Calculated properties

[a learned potential] cubic TiW7 (Im-3m), pair: Ti W: lowest energy to swap two atoms with a machine-learned force field (MLFF-optimized cells, not reoptimized by DFT) = -0.08 eV, E(lowest other ordering) − E(crystal) from an ML potential (ML-relaxed cells without DFT relaxation, smallest cells only unless clearly negative in another) = -9 meV atom⁻¹